Within r2SCAN (VASP), Si on Ru's site at the intrinsic stacking fault on (111) in Ru [Fm-3m] is found to have a relaxation volume (far from the fault) of -0.8 Å³.
Within rev-vdW-DF2//r2SCAN+rVV10, the reaction AlCl3 → AlCl2* + Cl* (dissociative adsorption) on clean amorphous InGaZnO4 surface (simulation cell of area 1.16 nm²) (remark: r2SCAN+rVV10 missed its lab check on barriers; one patch of a glass that a learned potential made) is found to have an activation barrier (from the adsorbed state) of 0.02 eV, a transition-state energy (relative to the separated reactants) of -3.41 eV, a reverse barrier of 0.24 eV and an overall barrier (largest rise from any state to a later one) of 0.02 eV.